Calculated properties

[DFT (r2SCAN)] tetragonal BaSr₂Pb₃O₉ (#123): energy of formation = -1.87 eV per atom
[SCAN] monoclinic ZrSnO₄ (#7) (remark: doubtful: it includes the strain energy of another functional's geometry): energy of formation = -2.82 eV per atom
[DFT (PBE)] monoclinic Ga₂AlNAs₂ (#6): energy of formation = -0.26 eV per atom
[DFT (PBE)] monoclinic SnWO₅ (#6): energy of formation = -1.78 eV per atom
[PBE+U] Na3Fe3MnO8 (R-3m): energy of formation = -1.85 eV per atom
[PET-OMat-S (machine-learned potential)] trigonal Ge₂Y₂Te₅ (#164) (remark: doubtful: it includes the strain energy of another functional's geometry): energy of formation = -0.76 eV per atom
[DFT (PBE)] hexagonal HfSiC₂ (#186): energy of formation = -0.06 eV per atom
[MACE-MPA-0 (machine-learned potential)] tetragonal PbTiO₂Te (#123): energy of formation = -1.29 eV per atom
[DFT (PBEsol)] rhombohedral CrMnTe₂ (#160) (remark: doubtful: it includes the strain energy of another functional's geometry): energy of formation = 0.25 eV per atom
[SevenNet-l3i5 (machine-learned potential)] rhombohedral Zn₂ZrGeO₆ (#146): energy of formation = -2.00 eV per atom
[PET-MAD-S 1.6 (machine-learned potential)] rhombohedral TiVCN (#160): energy of formation = -1.24 eV per atom
[rSCAN] monoclinic Co₂Ni₂GeSi₃ (#6) (remark: doubtful: it includes the strain energy of another functional's geometry): energy of formation = -0.39 eV per atom
[DFT (PBE)] tetragonal sodium lanthanum titanate (#123): energy of formation = -3.06 eV per atom
[PET-OMAD-S (machine-learned potential)] tetragonal SnPb₄Se₅ (#119): energy of formation = -0.29 eV per atom
[DFT (PBE)] MnFe2Co4Ni5 (Pmm2): energy of formation = -0.04 eV per atom
[PET-MAD-S 1.6 (machine-learned potential)] rhombohedral CaPdBr₆ (#148): energy of formation = -1.12 eV per atom
[DFT (r2SCAN)] cubic PbNbO₃ (#221): energy of formation = -2.17 eV per atom
[DFT (r2SCAN)] Cd2CrO4 (I4/mmm) (remark: doubtful: it includes the strain energy of another functional's geometry): energy of formation = -1.47 eV per atom
[DFT (PBEsol)] monoclinic TaNb₂AsP₂ (#8) (remark: doubtful: it includes the strain energy of another functional's geometry): energy of formation = -0.94 eV per atom
[optB88-vdW] rhombohedral MnFe₂CoNi₁₂ (#166) (remark: doubtful: it includes the strain energy of another functional's geometry): energy of formation = -0.04 eV per atom
[PBEsol+D3] tetragonal LiAgGa₂S₄ (#121) (remark: doubtful: it includes the strain energy of another functional's geometry): energy of formation = -0.89 eV per atom
[DFT (r2SCAN)] cotunnite-type barium hydride: energy of formation = -0.64 eV per atom [experiment: formation enthalpy -178.7 kJ/mol (single crystal, 298 K)]
[PBE+D3(BJ)] hexagonal MoReSe₄ (#187): energy of formation = -0.39 eV per atom
[DFT (PBE)] trigonal Pd₂AlSi₂ (#164) (remark: doubtful: it includes the strain energy of another functional's geometry): energy of formation = -0.30 eV per atom
[TPSS] orthorhombic IrHf₂NbO₈ (#35) (remark: doubtful: it includes the strain energy of another functional's geometry): energy of formation = -2.62 eV per atom
[DFT (PBE)] trigonal ScInGa₂O₆ (#164): energy of formation = -2.20 eV per atom
[DFT (PBEsol)] orthorhombic ScBSb₂ (#38): energy of formation = 0.10 eV per atom
[DFT (PBE)] rhombohedral strontium magnesium fluoride (#166): energy of formation = -3.70 eV per atom
[DFT (r2SCAN)] ZrTi3Si4 (Cmc21): energy of formation = -0.82 eV per atom
[DFT (PBEsol)] orthorhombic V₂Si₃Ge (#38): energy of formation = -0.42 eV per atom
[DFT (PBE)] trigonal Mg₂Zn₄S₅Se (#156): energy of formation = -0.96 eV per atom
[DFT-LDA] In4AlGaN3P3 (P3m1): energy of formation = -0.22 eV per atom